Simulation summary

Hf_Nb in Nb3In (Pm-3n, #223) (1 in 24) was studied in r2SCAN meta-GGA, where its substitution energy E_sub equals -0.20 eV. Ge_Si in wurtzite-stannite Cu2HgSiSe4 (1 in 4) was studied in HSE06 hybrid DFT (remark: doubtful: it includes the strain energy of another functional's geometry), where its substitution energy E_sub equals 0.52 eV.